Calculated properties

amorphous SiO2 with 4.1 OH per nm², reaction O-H* + SiMe2Cl2 → O-SiMe2Cl* + HCl (first ligand exchange), 1.45 nm² cell by HSE06-D3(BJ)//r2SCAN+rVV10 (remark: not checked against measurements; one patch of a glass that a learned potential made) -> reactant adsorption energy (negative if bound) -0.94 eV, energy of the separated products relative to the separated reactants -0.38 eV, net energy change from isolated reactants to isolated products at the most favorable site examined -0.67 eV, energy of the adsorbed products relative to the separated reactants, prior to desorption -0.70 eV, energy required to desorb the gaseous product 0.32 eV
the reaction NH3* → NH2* + H* on Rh(111) precovered with 11.9 O per nm², 1.01 nm² cell by harmonic transition-state theory on RPBE//rev-vdW-DF2 -> log10 of the rate constant of the forward reaction in s⁻¹ at 200 °C -8.0, log10 of the rate constant of the forward reaction in s⁻¹ at 300 °C -4.3, log10 of the rate constant of the forward reaction in s⁻¹ at 400 °C -1.6, log10(k_rev/s⁻¹) at 300 °C, per site at unit coverages 9.0, log10 of the probability of reaction per impinging gas molecule at 300 °C, provided the layer does not block it -13.9
Mg-doped GaAlAs2 (P-4m2, 6.25% of Al sites substituted, 6.8×10²⁰ cm⁻³), atomically ordered alloy, neutral dopants on a regular lattice, r2SCAN cell of the dopant-free crystal by DFT-r2SCAN (remark: not checked against measurements) -> mean Δa/a0 (free cell) 0.158 %, c-axis strain εc for an unconstrained cell 0.217 %, strain normal to the c axis if the cell were allowed to relax 0.129 %, relative change in lattice parameter per unit dopant concentration 2.31 Å³, computed lattice-strain contribution to the doping-induced band gap change -0.017 eV
SiCl2F on Ru/Si-terminated CsCl-type RuSi(110) precovered with 12.3 F atoms per square nanometre, slab area 0.97 × 10⁻¹⁴ cm² per cell by rev-vdW-DF2 (remark: the surface itself rearranges; the layer rearranges into a lower form than its reference; an adsorbed state may be short-lived; the layer has a lower arrangement that the search missed; may include a further rebuilding of the surface) -> shortest Si–Ru bond length between adsorbate and surface 2.44 Å, shortest bond between an Si atom of the adsorbate and an Si atom of the surface 2.83 Å, shortest Cl–Ru bond length between adsorbate and surface 2.52 Å, intra-adsorbate F–Si bond length 1.61 Å, maximum Si-Cl bond length within the adsorbate 2.18 Å
gas-phase dissociative ionization e⁻ + MnCp(CO)(OH2) → MnCp(CO) + H2O⁺ + 2 e⁻ by PBE0-D3(BJ)//ωB97X-D3(BJ) (remark: not checked against measurements; a ground state's spin is unsure) -> thermochemical threshold Eth(0 K) 12.64 eV
gaseous OsO4, name: osmium tetroxide by G0W0@ωB97X-D3(BJ)//ωB97X-D3(BJ) (remark: not checked against measurements) -> binding energy of occupied level 1 counted down from the HOMO, degenerate levels counted once 12.8 eV, binding energy of occupied level 2 counted down from the HOMO, degenerate levels counted once 13.6 eV, binding energy of occupied level 3 counted down from the HOMO, degenerate levels counted once 15.0 eV, binding energy of occupied level 4 counted down from the HOMO, degenerate levels counted once 17.4 eV, binding energy of occupied level 5 counted down from the HOMO, degenerate levels counted once 17.6 eV, binding energy of occupied level 6 counted down from the HOMO, degenerate levels counted once 30.8 eV
second intermediate in the aqueous cleavage of the Si-O bond of Si(OH)F2-OSi(OH)3 (a cluster model of SiO2) by HF with H3PO4, 3 further explicit waters, etchant at 1 mol/L, its parts already together, associative path; at this point: adduct by ωB97M-V/SMD//B3LYP-D4 -> WBI of the Si–O bond to the leaving group 0.35, IAO charge on the central Si atom 2.04 e, IAO charge on the leaving O -0.87 e
a Si vacancy near the interface of SiO2 on Si0.75Ge0.25(110) strained to Si, 2.9 Å into the Si0.75Ge0.25 from interface 1, at a site bonded to 2 Ge + 2 Si, Fermi level at the VBM of Si0.75Ge0.25, against Si by DFT-HSE06 (remark: one site in one model; includes a wider rearrangement of the stack; its rebonding leaves an atom further out short of a bond; not converged with the cell's size; not checked against measurements) -> E_f (q = +1) 3.06 eV, E_f (q = 0) 2.86 eV